Within HISS, the point defect Va(Ni)⁰ in Pt₄Ni (I4/m) (simulation box of 30 atoms) (remark: doubtful: the cells may be in different spin or electronic states, so their differences needn't come from the stated change) is found to have a net spin moment of the cell of 16.67 μB.
Rh₄Pd(001) (Immm) (slab thickness = 20.2 Å) was studied in vdW-DF3-opt1, where its work function equals 5.05 eV.